Compound	Case	Theory	R(C-In) in the transition-state geometry, new bond [angstrom]	R(H-In) in the transition-state geometry, new bond [angstrom]	d(C–H) at the TS (bond cleaved) [angstrom]	Lower bound on ν$_{imag}$ at the transition state [cm-1]
bare InN(0001)-2×2 surface with In adatoms	reaction CH4(g) → CH3* + H* (dissociative adsorption; CH3 goes to the In rest atom and H to the In adatom) at an adatom and the nearest rest atom (bare In and bare In), cell cross-section 1.30 nm² parallel to the surface	r2SCAN+rVV10	2.34	2.31	1.62	1277